| Formula | System | Method | Remark | Phonon heat conductivity for 1 × 10²¹ defects per cubic centimeter at 300 K [W m-1 K-1] |
|---|---|---|---|---|
| 3C-silicon carbide | Co_{i} center, q = +1, 2S = 2, no scattering by free electrons or holes | HSE06 (partly with r²SCAN force constants) + T-matrix and Boltzmann transport | the same calculation in r2SCAN missed its lab check on dopants that give free carriers; the defect's scattering is probably a little low; leaves out scattering by the defect's spin or reorientation; may not be converged in the phonon mesh; rough, as it's largely extrapolated to long waves; from a small supercell, whose images affect the defect strongly | 80.6 |